Calculated properties

compound & symmetry & case & functional & remark & result & measured \\
\hline
Au$_2$AgNiIn$_2$ & C2, monoclinic & - & r²SCAN & - & a-axis lattice constant 8.992 Å; unit-cell parameter b 5.321 Å; c-axis lattice parameter 5.323 Å; density ρ 11.95 g/cm³; avg. NN distance r$_{NN}$ 2.644 Å; conventional-cell β 120.5 deg & - \\
Cu$_2$ZnGeTe$_2$Se$_2$ & P1, triclinic & - & r²SCAN & doubtful: the gap is so narrow that the bands may be inverted & hole effective mass (harmonic mean over directions) 0.141 m₀ & - \\
Ba2Mg3Si & R-3m & - & GGA-PBEsol & - & lowest optical-branch frequency at the BZ center (negative for an imaginary mode) 62.88 cm^-1; e-ph resistivity at room temperature (I ∥ ab) 82.02 μΩ cm; c-axis resistivity due to electron-phonon scattering at room temperature 31.89 μΩ cm; electron-phonon coupling constant λ 0.577; electron mean free path (EMFP) at room temperature 3.888 nm & - \\
Li$_2$SnF$_6$ & P$\bar{3}$1m, trigonal & - & GGA-PBEsol & without LO-TO splitting & highest phonon wavenumber at q = 0 (without LO–TO splitting) 550 cm^-1 & - \\
Cd$_2$AgSn & F$\bar{4}$3m, cubic & - & r²SCAN & - & computed band gap E$_g$ 0.0 eV & - \\
B33 HfPt & Cmcm, orthorhombic & - & PET-OMAD-S (machine-learned potential) & - & bulk modulus B$_0$ 181 GPa & - \\
Mg$_2$Zn$_2$S$_3$Te & Amm2, orthorhombic & -1.2% uniaxial deformation along [010] & PBE0+SOC & - & computed minimum direct band gap 2.594 eV; ΔE vs. the undeformed cell 0.732 meV per atom; uniaxial stress (+ tensile, − compressive) -0.832 GPa & - \\
Nb$_2$N & R$\bar{3}$m, rhombohedral & under 8 GPa pressure & HSE06 & - & computed band gap E$_g$ 0.0 eV & Nb2N (hexagonal, P63/mmc) at ambient pressure: band gap = 0 eV (a metal, no gap) \\